Calculated properties

a shorted capacitor of polar (Pca21) Hf0.5Zr0.5O2 (001) between RuAl(110) electrodes, 8 cation planes thick, ordered alloy, CsCl-type RuAl strained to fit the film, abrupt single-domain model, polarization counted from cubic fluorite, with 1/2 O added and 1/2 H added for each outermost cation at its top interface, polarized toward the top interface by LDA on r2SCAN+rVV10 geometries (remark: not checked against measurements) → top-interface CBO shift from the stoichiometric-interface value 0.20 eV
MFM capacitor at V = 0 (film: Pca21 ZrO$_{2}$ (001), both electrodes: TiN (111) with Ti termination), 8 cation planes thick, rock-salt TiN strained to fit the film, abrupt single-domain model, polarization counted from cubic fluorite, with 1/2 F added for each outermost cation at its top interface, polarized away from the top interface by TASK on r2SCAN+rVV10 geometries (remark: not checked against measurements; a band edge is near the Fermi level in r2SCAN+rVV10, so carriers may spill into the film; electrons in the film probably pin an interface's barrier; a band edge is near the Fermi level in r2SCAN+rVV10, so carriers may spill into the film in the reference capacitor; electrons in the film probably pin an interface's barrier in the reference capacitor) → top-interface CBO shift from the stoichiometric-interface value -0.08 eV